a collision-limit estimate on r2SCAN-D4//PBE0-D3(BJ) predicts that the gas-phase reaction V(SH)4 → V(SH)3 + SH (remark: not checked against measurements) has a common logarithm of an upper bound on the high-pressure-limit rate constant in s⁻¹ at 200 °C of -12.4, a common logarithm of an upper bound on the high-pressure-limit rate constant in s⁻¹ at 300 °C of -7.1 and a common logarithm of an upper bound on the high-pressure-limit rate constant in s⁻¹ at 400 °C of -3.3.

GGA-PBEsol predicts that Ru_3 on clean rutile TiO2(110) (no reaction with the surface) (remark: the same calculation in r2SCAN+rVV10 missed its lab check; depends on the slab's thickness) has an energy of the heaped or upright form less the flat-lying form of 0.60 eV.

r²SCAN predicts that the 11 O atoms (those within 4 Å of the defect) at an O vacancy (charge +2; the missing O was bonded to 3 In; nearest metals In at 2.2 Å, In at 2.3 Å, In at 2.4 Å, Zn at 2.8 Å and Ga at 3.4 Å) in amorphous InGaZnO4 generated with a cooling rate of 3 K/ps (remark: not checked against measurements; a learned potential made the glass; includes a lasting rearrangement of the glass; without the cell's charged background, about 0.2 eV higher per unit of positive charge) has a mean initial-state chemical shift in O 1s binding energy with respect to the same sites in the defect-free host of 0.27 eV.

r²SCAN gives Ru interstitial in amorphous SiBCN with an H content of 8% (charge +4 e, most stable site in each amorphous cell, cell-averaged) (remark: the glass is a bond-switching model; the guest binds to a flaw of the glass in some cells; charge or spin leaves the guest in some cells) a Ru Bader charge of 0.65 e and a total magnetic moment of 0.7 μB.

HSE predicts that a Cd atom occupying a Ga lattice site adjacent to a N-site vacancy (Cd_{Ga}–V_{N}) in α-gallium nitride (μ_tot(q = +2) = 0 μB, μ_tot(q = +1) = 1 μB) (remark: one charge is never the lowest (negative U)) has a ΔQ (+2/+1) of 4.61 amu^½ Å and a maximum displacement of any atom between the q = +2 and q = +1 geometries of 0.30 Å.

r2SCAN+rVV10 gives the reaction P-O + HF → P-F + H-O of one molecule with one P-O bond in phosphosilicate glass with one P to eight Si (modelled as Si32P4O74) (at one 1.59 Å bond picked for a low product, with the attacked P bonded to 4 O, and the leaving O to 2 P at an angle of 132° to the bond, in the product) (remark: the glass is a bond-switching model) a Bader charge on P at the site of attack of 3.81 e, a net atomic charge of the leaving O from Bader analysis of -1.45 e, an AIM charge on the fluorine atom from the reactant molecule of -0.82 e and a transferred-H Bader charge of 0.71 e.

CCSD(T) with measured sublimation enthalpies predicts that the reaction 1/3 Al(C2H5)3(g) + IrCl(CO)3(g) → Ir(s) + 1/3 AlCl3(g) + 1/2 C2H4(g) + 1/2 C2H6(g) + 3 CO(g) has a ΔHr at 298 K of 0.29 eV.

r²SCAN gives the coincidence interface of Al(111) with N-terminated TiN(111) (matched at 13:12 surface cells, rotated by 16.1°, TiN strained by -1.7% and -1.7%) (remark: an idealized interface; the clean interface may be only metastable) a lowest formation energy of an interfacial Al vacancy (against bulk Al) of 0.26 eV and a lowest formation energy of an interfacial Al interstitial (against bulk Al) of 2.78 eV.

DD-PBE0 predicts that (N2)_i in a-InZnO (In:Zn = 2:1) (at a void-edge site hosting molecular N2 at q = 0, one N coordinated to Zn at 2.32 Å, the other not metal-coordinated, EF = EC, N2 gas reference) (remark: a learned potential made the glass; not checked against measurements; without dispersion; one site in one model) has an E_form, charge state 0 of 1.45 eV.

ωB97M-V//ωB97X-D3(BJ) predicts that the gas-phase dissociation TiCl2(OMe)2 → TiCl2(OMe) + OCH3 (remark: not checked against measurements) has a dissociation energy at 0 K of 3.78 eV.

scalar-relativistic r2SCAN gives an isolated pair of neutral Si and Ir atoms (lowest electronic state found, spin-unrestricted) a number of spin-up minus spin-down electrons with the atoms 0.25 Å apart of 1, a number of spin-up minus spin-down electrons with the atoms 0.3 Å apart of 3, a number of spin-up minus spin-down electrons with the atoms 0.35 Å apart of 3, a number of spin-up minus spin-down electrons with the atoms 0.4 Å apart of 1, a number of spin-up minus spin-down electrons with the atoms 0.45 Å apart of 1 and a number of spin-up minus spin-down electrons with the atoms 0.5 Å apart of 1.

ωB97M-V/SMD//B3LYP-D4 predicts that Ge–O bond cleavage by aqueous F⁻ in Ge(OH)2F-OSiH3 (a cluster model of SiGe oxide) (explicit solvation by 3 further H2O, 1 mol dm⁻³ etchant, by an associative mechanism) (remark: this method missed its lab check) has a Gibbs free energy of the reactant complex relative to the separated reactants at 25 °C of 14.8 kJ mol⁻¹, an activation free energy from the separated reactants to the first transition state (Ge–F bond formation) at 25 °C of 22.7 kJ mol⁻¹, a Gibbs energy change from the separated reactants to the first intermediate (adduct) at 25 °C of -23.6 kJ mol⁻¹, a ΔG‡(TS2) with respect to the separated reactants for Ge–O bond formation at 25 °C of 1.2 kJ mol⁻¹, a Gibbs energy ΔG of the 2nd intermediate (addition complex) relative to the infinitely separated reactants at 25 °C of -4.1 kJ mol⁻¹ and a ΔG‡ of TS3 (step with 2 H transfers) with respect to the separated reactants at 25 °C of 31.9 kJ mol⁻¹.